Computed values

Si(nPr)Cl3 adsorbed on bare Mo(110), coverage 0.89 per nm², intact by rev-vdW-DF2 (remark: at best metastable, as a reacted form is lower in r2SCAN+rVV10) → shortest interfacial Cl-Mo bond, adsorbate Cl to substrate Mo 2.69 Å
splitting of SiH₃OC(CH₃)(CHC(CH₃)(O))* on Rh(211) into co-product adsorbates acetylacetonate (acac*) and SiH₃*, acac: acetylacetonate by harmonic transition-state theory on RPBE//rev-vdW-DF2 (remark: a bond is so stretched that an adsorbate may be little more than its pieces; the path may rise further; it probably has a faster way to split; only an estimate, as no saddle converged; further bonds break past the saddle) → log10 of the backward rate constant in site⁻¹ s⁻¹ at 300 °C and unit coverages -4.1
4H-silicon carbide (space group P6₃mc, #186), complex formed by a F-on-C substitution and a P-on-Si substitution, 4H polytype, charge +1, spin 1/2, on the hexagonal site of Si and the quasi-cubic site of C, about C1 symmetry, nucleus: Si with 4 C at 1.88 to 1.91 Å, 3.09 Å from the atom with the most spin by PBEsol on HSE06 geometries (remark: the isotropic part lacks core polarization) → isotropic hyperfine interaction with the ²⁹Si nucleus -19.6 MHz, anisotropic part b of the silicon-29 hyperfine interaction (where A∥ = a + 2b) -2.31 MHz
orthorhombic Pca2_1 HfO₂ with La and Sc on 3.12% and 3.12% of the cation sites and compensating V_O on 1.56% of the O sites, stress-free, one quasi-random Hf30LaScO63 cell, uniform polarization reversal with oxygen crossing the cation planes, through Pbcm by LDA (remark: the same calculation in r2SCAN+rVV10 missed its lab check; real films switch at far lower fields) → forward-switching intrinsic Ec, from the steepest gradient of the energy–polarization path 18.2 MV/cm, intrinsic coercive field from max. dE/dP along the path, backward switching 18.5 MV/cm
reaction 2 Ni(tmeda)Cl2(g) + 4 Si2Cl6(g) → Ni2Si(s) + 2 tmeda(g) + 7 SiCl4(g), tmeda: tetramethylethylenediamine by r2SCAN+rVV10//rev-vdW-DF2 (remark: this method missed its lab check, putting depositions too far uphill) → electronic energy of reaction -2.55 eV, Gibbs reaction energy at 200 °C, all gases at 1 bar each -4.83 eV, Gibbs reaction energy at 300 °C, all gases at 1 bar each -5.23 eV, Gibbs reaction energy at 400 °C, all gases at 1 bar each -5.62 eV
Si₃Ge (space group P-4m2) with substitutional P occupying 2.08% of the Ge sublattice (2.5×10²⁰ atoms/cm³), ordered alloy, periodic array of neutral dopants, at the undoped r2SCAN lattice, no spin-orbit coupling by r²SCAN (remark: the same calculation in HSE06 missed its lab check) → calculated doping-induced band gap change between the host-like band edges -0.021 eV
gas-phase reaction GeH3(NCO) → GeH2 + HNCO by ωB97M-V//PBE0-D3(BJ) (remark: not checked against measurements) → enthalpy of activation, ΔH‡, at T = 298 K for one step 248.6 kJ mol⁻¹, activation Gibbs energy ΔG‡ at 298 K and 1 bar for a single step 248 kJ mol⁻¹, activation Gibbs energy ΔG‡ at 500 K and 1 bar for a single step 247 kJ mol⁻¹, activation Gibbs energy ΔG‡ at 700 K and 1 bar for a single step 247 kJ mol⁻¹
BN (space group F-43m), Co on B's site, charge -1, 3 unpaired electrons, no free-carrier scattering, 1e20 defects/cm³ by r2SCAN + T-matrix and Boltzmann transport (remark: this method missed its lab check on dopants that give free carriers; the defect's scattering is probably a little low; leaves out scattering by the defect's spin or reorientation) → kL (T = 300 K, boundary scattering length 20 nm) 55.5 W/(m·K), kL (T = 300 K, boundary scattering length 100 nm) 132 W/(m·K), kL (T = 300 K, boundary scattering length 1000 nm) 224 W/(m·K)
wurtzite-structure AlN with 33.3% of its cation sites occupied by Lu, (0001) film at +1% biaxial strain, one quasi-random Al32Lu16N48 cell by HSE06 on r2SCAN+rVV10 geometries (remark: this method missed its lab check) → calculated band gap (counting any defect levels) 4.22 eV
bare copper(111), HfCl4 adsorbed on a full inhibitor layer of 1,3-dimethylimidazol-2-ylidene (bound by IMe → C5H7N2* + ½ H2; 3.4 per nm²), less one molecule per cell,, 1.48 nm² cell, gas at 10 Pa by transition-state theory on rev-vdW-DF2//r2SCAN+rVV10 (remark: not checked against measurements; with estimated vibrations) → log10 of the equilibrium fractional coverage of the molecular (non-dissociated) precursor state at 250 °C, ignoring its reactions -6.2
gas-phase dissociation Mo(iPrCp)H → MoH + iPrCp by B2GP-PLYP-D3(BJ)//ωB97X-D3(BJ) (remark: not checked against measurements; a ground state's spin is unsure) → bond dissociation energy D_0 3.37 eV
Ti(CH₃)Cl₃* + SiH₃* → Ti(CH₃)Cl₂* + SiH₃Cl* on C54-TiSi₂(111) (Si termination) by rev-vdW-DF2 → dTS(Ti-Cl), breaking bond 3.04 Å, length of the forming Cl-Si bond in the transition state 2.25 Å, modulus of the imaginary harmonic frequency of the transition structure on a rigid slab 70 cm⁻¹, net Bader charge of the adsorbate at the transition state -0.67 e, E_ZPE(TS) − E_ZPE(IS) -0.07 eV
amorphous HfO₂ with 6.7 OH/nm², reaction O-H* + HfCl4 → O-HfCl3* + HCl at a full inhibitor layer of ethanol (bound by EtOH + OH* → C2H5O* + H2O; 5.9 per nm²), 1.19 nm² cell, gas at 10 Pa by transition-state theory on optB88-vdW//r2SCAN+rVV10 (remark: not checked against measurements; one patch of a glass that a learned potential made; with estimated vibrations) → log10 of the net rate per site in s⁻¹ at 150 °C, ignoring competing reactions -11.4, log10 of the net rate per site in s⁻¹ at 250 °C, ignoring competing reactions -9.4, log10 of the net rate per site in s⁻¹ at 350 °C, ignoring competing reactions -8.1
elementary step Ti(CH₃)* → Ti(CH₂)* + H* on the Al-terminated (110) surface of γ-TiAl by harmonic transition-state theory on RPBE//rev-vdW-DF2 (remark: may include the slab's own magnetism; the barrier may be too low, as DFT didn't follow the whole path) → log10 k_fwd (s⁻¹) at 200 °C 4.8, log10 k_fwd (s⁻¹) at 300 °C 6.2, log10 k_fwd (s⁻¹) at 400 °C 7.2
electron-induced ion-pair dissociation of gaseous S₂F₁₀ into SF₅⁺ and SF₅⁻, parent molecule: disulfur decafluoride by B2GP-PLYP-D3(BJ)//ωB97X-D3(BJ) (remark: not checked against measurements) → reaction threshold energy from thermochemistry at 0 K 7.16 eV
[In(C₂H₄NO₂)(H₂O)₄]²⁺(aq) ⇌ [In(C₂H₄NO₂)(OH)(H₂O)₃]⁺(aq) + H⁺(aq), ligand, in any protonation state: glycinate by DLPNO-CCSD(T)/CBS//B3LYP-D4 plus ωB97M-V/SMD solvation with no outer waters and a literature proton hydration energy (remark: the same calculation in ωB97M-V/SMD missed its lab check; the method's mean absolute error on like measurements is 4.4 log units) → pK_a at 25 °C 1.5